Computed values

scalar-relativistic r2SCAN predicts that an isolated system of one neutral gallium atom and one neutral palladium atom (lowest state identified, spin-unrestricted SCF) has a net number of unpaired spins at a separation of 1.3 Å of 1, a net number of unpaired spins at a separation of 1.4 Å of 1, a net number of unpaired spins at a separation of 1.5 Å of 1, a net number of unpaired spins at a separation of 1.6 Å of 1, a net number of unpaired spins at a separation of 1.8 Å of 1 and a net number of unpaired spins at a separation of 2 Å of 1. HSE06 on r2SCAN geometries gives an O atom (bonded to 1 In and 2 Ga; 3.44 Å from the defect) at an O vacancy (charge 0; the missing O was bonded to 2 Ga and 1 Zn; nearest metals Zn at 1.5 Å, Ga at 1.5 Å, Ga at 2.6 Å, In at 3.3 Å and In at 3.8 Å) in a-InGaZnO₄ at a low density of 5.24 g/cm³ (remark: such values missed their lab check; a learned potential made the glass; includes a lasting rearrangement of the glass) a ¹⁷O C_Q of 3.18 MHz.